- (Be, Ti)-codoped w-GaN with Be on 8.33% and Ti on 8.33% of cation sites, stress-free, single Ga40Be4Ti4N48 special quasirandom structure, lowest-barrier path found without constraints for polarization reversal in 48 formula units: HSE06 on r2SCAN+rVV10 geometries (remark: not checked against measurements) ferroelectric switching energy barrier 92.1 meV per formula unit
- polar Pca2₁ Hf0.75Zr0.25O2 containing Sr on 6.25% of cation sites together with compensating O-site vacancies on 3.12% of O sites, stress-free, single Hf23Zr7Sr2O62 special quasirandom structure, lowest-barrier path found without constraints for polarization reversal in 32 formula units: DFT (PBEsol) (remark: not checked against measurements) ferroelectric switching energy barrier 24.3 meV per formula unit
- wurtzite Al0.75Sc0.25N with 8.33% Ti on the cation sublattice and 8.33% C on the anion sublattice, stress-free, single Al32Sc12Ti4C4N44 special quasirandom structure, lowest-barrier path found without constraints for polarization reversal in 48 formula units: r2SCAN+rVV10 (remark: not checked against measurements) ferroelectric switching energy barrier 66.7 meV per formula unit
- ZrO2 in the polar orthorhombic phase (space group Pca2_1, No. 29) with uncompensated V_O on 3.12% of O sites, film normal (111), +2% biaxial strain, Zr32O62 supercell, collective polarization reversal through the tetragonal phase: DFT (PBEsol) (remark: not checked against measurements) ferroelectric switching energy barrier 36.3 meV per formula unit, E_reversed − E_initial (dopants fixed in place) 2.5 meV per formula unit, half the switched polarization along c 51.0 μC cm⁻²